DFT results

r²SCAN predicts that Ti2Pd3Zn [No. 99] has an intensity reflection coefficient at 450 nm of 48 %, an intensity reflection coefficient at 550 nm of 46 %, an intensity reflection coefficient at 633 nm of 47 % and an intensity reflection coefficient at 650 nm of 47 %.
r²SCAN predicts that Ba2Ca6Rh [No. 225] has an intensity reflection coefficient at 450 nm of 50 %, an intensity reflection coefficient at 550 nm of 57 %, an intensity reflection coefficient at 633 nm of 51 % and an intensity reflection coefficient at 650 nm of 50 %.